Q: What does r2SCAN+U give for CrMnNbO6 [P42nm]?
A: The largest atomic moment is 2.63 μB, the magnetisation is 0.00 T and the lead of parallel spins over the best other order is -4 meV per magnetic atom.

Task: estimate the r2SCAN+rVV10 result for Ag2CsI4Tl [P4/mcc].
Answer: computed least direct gap 2.78 eV

Q: What does linear response in r2SCAN give for GaSc [Pm-3m] (spin-orbit: if heavy)?
A: The electron-phonon coupling λ is 0.24.

Task: estimate the r2SCAN+D4 result for CdI2Sb2 [R-3m] (temperature: 300).
Answer: lattice thermal conductivity along c at 300 K by the Boltzmann equation in r2SCAN 0.30 W/(m K)